Calculated properties

MgHf3Zn4 [Pmmm, #47]; r²SCAN; plasma frequency 3.00 eV; rms Fermi velocity 3.26 ×10⁵ m/s; resistivity times mean free path 20.1 ×10⁻¹⁶ Ω m²; lowest plasma frequency 2.72 eV; highest plasma frequency 3.46 eV; resistivity times mean free path along best axis 16.6 ×10⁻¹⁶ Ω m²
Rb2ThUS6 [P21/c]; r²SCAN+rVV10; mean Bader basin volume (Rb) 28.1 Å³; mean Bader basin volume (Th) 20.8 Å³; mean Bader basin volume (U) 17.3 Å³; mean Bader basin volume (S) 32.5 Å³
CsRb3Zn2Pb2 [Pm, #6]; r²SCAN; field gradient Vzz (Cs) -3.95 ×10²¹ V/m²; field gradient's asymmetry (Cs) 0.17; quadrupole coupling size (Cs) 0.328 MHz; highest NQR line (Cs) 0.070 MHz; field gradient Vzz (Zn) -11.7 ×10²¹ V/m²; field gradient's asymmetry (Zn) 0.35
Mg5PdZn2 [I4/mcm, #140]; r²SCAN; permittivity at 633 nm (ε1) -29; permittivity at 633 nm (ε2) 13
CdFeTeO6 [P4_2nm, #102]; r²SCAN+U; states at the Fermi level per eV per atom of its element (Cd 4d) 0.091; states at the Fermi level per eV per atom of its element (Fe 3d) 0.12; states at the Fermi level per eV per atom of its element (Te 5s) 0.00; states at the Fermi level per eV per atom of its element (Te 5p) 0.008; states at the Fermi level per eV per atom of its element (O 2p) 0.36
Y2Cu2In3 [C2/m, #12]; r²SCAN; elastic constant (C46) -4.8 GPa
Ca4Rh3C5 [C2/m, #12]; r²SCAN; unscreened plasma energy of free electrons 2.22 eV; least unscreened plasma energy over polarisations 0.41 eV; lowest plasmon 11.93 eV; sunlight absorbed by an opaque piece 58 %; daylight through a 10 nm film 47 %; width of hyperbolic range 0.22 eV
In2Cr2TiS6 [C2/m]; r²SCAN; mean Bader basin volume (In) 26.3 Å³; mean Bader basin volume (Cr) 9.7 Å³; mean Bader basin volume (Ti) 8.9 Å³; mean Bader basin volume (S) 24.9 Å³
NaSi2O4(OH)·H2O [Fdd2]; HSE06; computed band gap 6.98 eV
KNa4I5 [Immm, #71]; r²SCAN shifted to the HSE06 gap+SOC; refractive index at long wavelengths 1.82; electronic permittivity 3.32; refractive index at 589 nm 1.87; birefringence at long wavelengths 0.001; birefringence at 589 nm 0.002; Abbe number 24
Sr6IrZn [C2/m, #12]; r²SCAN+rVV10; states at the Fermi level 0.70 per eV per atom
As2Te2Se [R-3m]; r²SCAN+rVV10; field gradient Vzz (Se) 3.02 ×10²¹ V/m²; field gradient's asymmetry (Se) 0.00
MgInCrO4 [P4122]; r²SCAN+U; electrons per atom (filled shells, In 5s) 0.6; band centre from the valence band top (filled shells, In 5s) -5.51 eV; electrons per atom (filled shells, In 5p) 0.8; band centre from the valence band top (filled shells, In 5p) -3.93 eV; electrons per atom (filled shells, Cr 3d) 4.1; band centre from the valence band top (filled shells, Cr 3d) -1.92 eV
Zr2FeAl3 [P6_3/mmc, #194]; r²SCAN; bulk modulus 121 GPa
C15H12FN3O2 [P-1, #2]; r²SCAN+rVV10 shifted to the HSE06 gap; refractive index at 589 nm (at 52° from a) 1.58; refractive index at 589 nm (at 34° from c) 1.98; refractive index at 589 nm (at 37° from b) 2.01
C12H14Cl2N2O2 [C2/c]; r²SCAN+rVV10; nearest neighbours (H–N) 1.02 Å; nearest neighbours (C–H) 1.08 Å; nearest neighbours (C–O) 1.23 Å; nearest neighbours (C–C) 1.39 Å; nearest neighbours (C–Cl) 1.79 Å